Computed values

At the r²SCAN shifted to the HSE06 gap level, cuprous sulfide in R-3m, rhombohedral shows a static refractive index n(0) of 2.69, a high-frequency dielectric constant ε∞ of 7.21, a refractive index at 589 nm of 3.45, a static electronic birefringence of 0.147, a birefringence at 589 nm of 0.524 and an optical absorption edge at 1 μm⁻¹ (direct transitions only) of 2.02 eV. At the r²SCAN+rVV10 level, CoTa4Te4 in Pbam shows a magnetic moment per atom of 0.0 μB/atom. According to r²SCAN+rVV10, NpRb2Br2Cl4 in I4/mmm, tetragonal has a hole effective mass in the ab plane of 28 m_0. At the r²SCAN+rVV10 level, PdK2P2S6 in Pnma, orthorhombic shows a DOS-weighted average of E − E_VBM over occupied S 3p states of -2.67 eV. At the r²SCAN level, intermetallic Nb4Ru5In in P4/mmm, tetragonal shows a bulk modulus of 221 GPa. According to r²SCAN shifted to the HSE06 gap with spin–orbit coupling, NaPb2BiBr8 in P2/m has a theoretical onset energy in excess of the band gap Eg of 0.23 eV, an optical absorption edge at 10 μm⁻¹ (direct transitions only) of 2.69 eV, a direct optical absorption coefficient α at λ = 589 nm of 0.00 per μm and a η_max of an ideal 0.5 μm thick solar cell (direct transitions only) of 11.8 %. At the r²SCAN level, Pb2Al2Si2O9 in Pbcn shows a C11 of 177 GPa, a C12 of 44.1 GPa, a C13 of 58.0 GPa, a C22 of 199 GPa, a C23 of 71.9 GPa and a C33 of 226 GPa. According to r²SCAN, W2MoCoB3 in Cmcm has a principal component of the electric field gradient at the cobalt site of 2.93 ×10²¹ V/m², an electric field gradient asymmetry η at the cobalt nucleus of 0.35, an abs(CQ) for Co of 29.8 MHz and a maximum cobalt nuclear quadrupole resonance (NQR) frequency of 6.31 MHz. At the r²SCAN level, lanthanum fluoride selenide in P-6m2, hexagonal shows a shortest La–F bond length of 2.42 Å and a shortest La–Se bond length of 3.21 Å. According to r²SCAN+rVV10, Sr2C2At in C2/c, monoclinic has a position of the reflectivity dip of 420 nm and a reflectance at the dip minimum of 9 %. According to r²SCAN, CaCu6Sb4 in P-6 has a nearest-neighbour spacing d(Cu–Cu) of 2.58 Å, a shortest Cu–Sb bond length of 2.64 Å and a shortest Ca–Sb bond length of 3.24 Å. At the r²SCAN+rVV10 level, CdPF6Cl in P1, triclinic shows a formation energy from the elements of -2.5 eV per atom. According to r²SCAN+rVV10, CsZnIn2Cl5 (cesium zinc indium chloride) in I4/mcm, tetragonal has an abs(CQ) for Zn of 4.44 MHz, a maximum zinc nuclear quadrupole resonance (NQR) frequency of 1.33 MHz, a principal component of the electric field gradient at the indium site of -3.48 ×10²¹ V/m², an electric field gradient asymmetry η at the indium nucleus of 0.51, an abs(CQ) for In of 65.0 MHz and a maximum indium nuclear quadrupole resonance (NQR) frequency of 10.6 MHz. According to r²SCAN+rVV10, K2Mn2C12O12·2H2O in P2_1/c, monoclinic has a 3p orbital population per K atom (occupied states) of 6.0, a DOS-weighted average of E − E_VBM over occupied K 3p states of -13.24 eV, a 3d orbital population per Mn atom (occupied states) of 5.2, a DOS-weighted average of E − E_VBM over occupied Mn 3d states of -1.80 eV, a 1s orbital population per H atom (occupied states) of 0.4 and a DOS-weighted average of E − E_VBM over occupied H 1s states of -9.24 eV. At the r²SCAN level, HfRhGa in P-62m shows a principal component of the electric field gradient at the hafnium site of -7.64 ×10²¹ V/m², an electric field gradient asymmetry η at the hafnium nucleus of 0.79, an abs(CQ) for Hf of 623 MHz, a maximum hafnium nuclear quadrupole resonance (NQR) frequency of 125 MHz, a principal component of the electric field gradient at the gallium site of 5.59 ×10²¹ V/m² and an electric field gradient asymmetry η at the gallium nucleus of 0.09. At the r²SCAN level, Zr3Ta2C5 (zirconium tantalum carbide) in R-3m, rhombohedral shows an imaginary part of the dielectric constant due to interband transitions at 3 eV of 11 and an imaginary part of the dielectric constant due to interband transitions at 5 eV of 13. According to r²SCAN, intermetallic Sr4Pd3Zn in Pmm2, orthorhombic has a Re(ε) at 633 nm of -4.1 and an optical dielectric constant (imaginary part, 633 nm) of 12. At the r²SCAN+rVV10 shifted to the HSE06 gap level, C10H12MoO2S4 in P-1, triclinic shows a static refractive index n(0) of 2.22, a high-frequency dielectric constant ε∞ of 4.93, a refractive index at 589 nm of 2.11, a static electronic birefringence of 0.536, a birefringence at 589 nm of 0.788 and an optical absorption edge at 1 μm⁻¹ (direct transitions only) of 1.74 eV. At the HSE level, K3Ag2CeBr9 (potassium silver cerium bromide) in P-3m1, trigonal shows a theoretical VBM–CBM gap of 1.0 eV. At the r²SCAN level, TmPd2Ge (thulium palladium germanide) in Pnma, orthorhombic shows an average interband contribution to Im(ε) in the 800–2500 nm range of 30. According to r²SCAN+rVV10, Ba2MnAs2 (barium manganese arsenide) in Ibam, orthorhombic has an electron effective mass m* of 0.45 m_0. At the r²SCAN level, Cs3F5 (cesium fluoride) in Fdd2, orthorhombic shows an electron effective mass m* of 43.00 m_0. According to r²SCAN, intermetallic SrAg3Au2 in P6/mmm, hexagonal has a theoretical VBM–CBM gap of 0.0 eV. At the r²SCAN level, Sr2Pt2Si in C2/c shows an orbital-resolved DOS at EF for Sr 4d (eV⁻¹ per Sr atom) of 0.34, an orbital-resolved DOS at EF for Pt 5d (eV⁻¹ per Pt atom) of 0.19 and an orbital-resolved DOS at EF for Si 3p (eV⁻¹ per Si atom) of 0.54. At the r²SCAN level, Sr3LaPd4 in P4/mmm shows a V/N of 25 Å³ per atom. At the r²SCAN+rVV10 level, K3SbTe3 in P2_13, cubic shows a principal component of the electric field gradient at the antimony site of -18.9 ×10²¹ V/m², an electric field gradient asymmetry η at the antimony nucleus of 0.00, an abs(CQ) for Sb of 248 MHz, a maximum antimony nuclear quadrupole resonance (NQR) frequency of 74.3 MHz, a principal component of the electric field gradient at the tellurium site of 55.5 ×10²¹ V/m² and an electric field gradient asymmetry η at the tellurium nucleus of 0.11. According to r²SCAN, intermetallic Sc3Ni4Al2 in C2/m, monoclinic has a CIELAB lightness L* of 78, an a* of -1, a b* coordinate in CIELAB colour space of 5 and a chroma in the CIE L*a*b* colour space of 6. At the r²SCAN level, intermetallic TaNb2Sn in Ama2, orthorhombic shows a C44 of 64.7 GPa, a C55 of 21.2 GPa and a C66 of 22.0 GPa. At the r²SCAN level, intermetallic Cs3Au3Tl in C2/m, monoclinic shows a nearest-neighbour spacing d(Au–Au) of 2.81 Å, a shortest Au–Tl bond length of 2.92 Å and a shortest Cs–Au bond length of 3.57 Å. At the r²SCAN level, SrRuIn4 in Cmcm shows an orbital-resolved DOS at EF for Sr 4d (eV⁻¹ per Sr atom) of 0.61, an orbital-resolved DOS at EF for Ru 4d (eV⁻¹ per Ru atom) of 1.28, an orbital-resolved DOS at EF for In 5s (eV⁻¹ per In atom) of 0.053 and an orbital-resolved DOS at EF for In 5p (eV⁻¹ per In atom) of 0.46. According to r²SCAN, NiZnGa4 in I4/mcm has an imaginary part of the dielectric constant due to interband transitions at 3 eV of 23 and an imaginary part of the dielectric constant due to interband transitions at 5 eV of 5.7. According to r²SCAN, GaTi8N4 (gallium titanium nitride) in I4/m, tetragonal has a maximum ρλ over the transport axes of 33.3 ×10⁻¹⁶ Ω m².